Computed values

* Cs2K2Tc2O3(PO4)2 (R-3m): HSE06 volume per atom 16.8 Å³ per atom
* YIn3O3 (#129): r2SCAN theoretical density 6.67 g/cm³, signed distance to the hull of all other phases (positive above) 256 meV/atom, E_coh 4.62 eV per atom, Fermi-level density of states 0.18 per eV per atom
* Mo3O8 (#13): r2SCAN+U net magnetization 0.00 μB per atom
* SrV4O9 (#85): r2SCAN+U theoretical density 3.89 g/cm³, signed distance to the hull of all other phases (positive above) 17 meV/atom
* Cu3ZrO4 (#12): r2SCAN theoretical density 5.45 g/cm³, signed distance to the hull of all other phases (positive above) 110 meV/atom, E_coh 5.27 eV per atom
* Rb2Pt3TiI6Cl6(112) surface (#2): r2SCAN (remark: perhaps lowered by a distortion) E_surf 0.15 J/m^2
* Hg2GeBi4 (#139): r2SCAN+rVV10 theoretical density 10.62 g/cm³, signed distance to the hull of all other phases (positive above) 194 meV/atom, E_coh 2.05 eV per atom, Fermi-level density of states 0.47 per eV per atom
* Sr3YCu8O16 (#81): r2SCAN theoretical density 5.69 g/cm³, signed distance to the hull of all other phases (positive above) 8 meV/atom, E_coh 4.65 eV per atom, Fermi-level density of states 0.13 per eV per atom
* HgBe4Se5 (#33): r2SCAN theoretical density 5.48 g/cm³, signed distance to the hull of all other phases (positive above) 34 meV/atom, E_coh 3.60 eV per atom
* TaCrC (#123): r2SCAN net magnetization 0.00 μB per atom
* Cu15O12(AsO4)2 (#2), species: H2O: r2SCAN exothermicity of the H2O uptake reaction 0.68 eV per molecule, relative mass taken up as H2O in the first step 0.60 %
* TaSn (P6/mmm): r2SCAN net magnetization 0.00 μB per atom
* BiGaO3 (#38): r2SCAN calculated VBM–CBM gap 3.37 eV
* Zn2Nb2Te5 (#1): r2SCAN+rVV10 E_f -0.48 eV per atom
* CaSc5V3 (#129): r2SCAN E_f 0.11 eV per atom
* Hg6TiV2S6 (#148): r2SCAN E_f -0.70 eV per atom